| formula | space group | case | method | remark | result |
|---|---|---|---|---|---|
| SiH3Cl* → SiH2Cl* + H* on Ni/Si-terminated NiSi(111) with 1.9 Cp/nm² preadsorbed | - | simulation cell of 1.54 nm² in the surface plane | harmonic transition-state theory on RPBE//rev-vdW-DF2 | the surface itself rearranges | log10 of the backward rate constant in s⁻¹ (300 °C, per site at unit coverages) -0.8; log10 of the reaction probability per collision from the gas (300 °C, if the layer doesn't block it) -6.9 |
| calcium-doped wurtzite ZnO (25% of cation sites) | - | (0001) film, -2% epitaxial strain, one Zn36Ca12O48 SQS supercell, single-domain state | r2SCAN | not checked against measurements | elastic constant C11 170 GPa; elastic constant C12 113 GPa; elastic constant C13 104 GPa; elastic constant C33 168 GPa; elastic constant C44 27 GPa |
| wurtzite AlN | P63mc | Ga on Al's site next to Zn on Al's site, charge +1, spin 1, about Cs symmetry, nucleus: Ga with 4 N at 1.92 to 1.98 Å, part of the defect, 4.93 Å from the atom with the most spin | PBEsol on HSE06 geometries | the isotropic part lacks core polarization | isotropic ⁶⁹Ga hyperfine coupling a -29.9 MHz; axial ⁶⁹Ga hyperfine coupling b (A∥ = a + 2b) 1.51 MHz |
| Mo(110)-(2×1) with 0.5 ML of O in threefold hollow sites | - | C atom (in C9H24HfN3; bonded to 2 H, N and C; one of 3 alike) of reacted Hf(NEtMe)4 (split into C9H24HfN3 (on Mo and O) and C3H8N (on Mo)), coverage = 0.55/nm2 | r2SCAN on r2SCAN+rVV10 geometries | other products may be lower | Bader charge of C (ground state) 0.40 e; range of the initial-state C 1s shifts over the like atoms (highest less lowest) 0.19 eV |